First-principles data

## H/Ge(001)-(2×1), H-covered everywhere but the reaction site, reaction NH3(g) → NH2* + H* (dissociative adsorption; NH2 goes to the Ge atom and H to the Sn atom) at the two atoms of one dimer (bare Ge and bare Sn), 2.56 nm² surface cell
HSE06-D3(BJ)//r2SCAN+rVV10 results
remark: r2SCAN+rVV10 missed its lab check on barriers
energy barrier measured from the adsorbed state: 1.69 eV
relative energy of the transition state (zero = separated reactants): 0.56 eV
reverse barrier: 1.26 eV

## CH<sub>3</sub>CH<sub>2</sub>OH on (CH<sub>3</sub>)<sub>3</sub>CN-precovered Mo(110) (2.9 (CH<sub>3</sub>)<sub>3</sub>CN/nm²), surface cell area 1.75 nm²
RPBE//rev-vdW-DF2 results
remark: the same calculation in rev-vdW-DF2 missed its lab check on clean surfaces; the clean surface's cell may differ in width
change in adsorption energy relative to the clean surface (positive = weaker binding): 0.70 eV